First-principles data

## TiTa2Mo(010) slab (Immm, #71), 4.6 Å thin film
r²SCAN+SOC results
surface energy: 2.49 J/m²

## Cu2ZnAlTe4 (Fmm2, #42)
MN12-SX results
calculated band gap: 0.00 eV

## Zn3Se2Te (I-4m2, #119), As dopant on a Se site, 1 in every 10 substituted
DFT-r2SCAN results
substitution energy: 2.02 eV

## ordered Rb0.5K0.5SbS2(100) slab (C2, #5), 19.0 Å thin film
DFT-r2SCAN results
electron affinity: 2.96 eV